Calculated properties

| Formula | System | Method | Remark | Stable charge across the gap of InP [e] |
|---|---|---|---|---|
| In dangling bond (backed by two P and one O) with added OH near the interface of HfO2 on In-terminated InP(001) | site in InP, distance to interface 2 = 1.0 Å, lower (001) face terminated by cations, next to HfO2 | HSE06 hybrid DFT | one site in one model; shallow levels aren't counted; a lower structure may be missing; the passivant also bonds to other atoms; its depth differs with its charge | 0.00 |